Computed values

With PET-OMAD-S (machine-learned potential), we obtain for monoclinic Cd2Mg4S2Te3Se (Cm, No. 8) an elastic Debye temperature of 198.7 K.
With DFT (r2SCAN), we obtain for orthorhombic OsRuN4 (Pmn21, No. 31) (2/2 SL) an elastic Debye temperature of 703.5 K.
With PET-MAD-S 1.6 (machine-learned potential), we obtain for hexagonal Pd4TeS (P-6m2, No. 187) (1/1 SL) an elastic Debye temperature of 175.1 K.
Calculations on Pd2AlSn (Pmc21) (1 + 1 superlattice) with MACE-MPA-0 (machine-learned potential) yield an elastic Debye temperature of 252.4 K.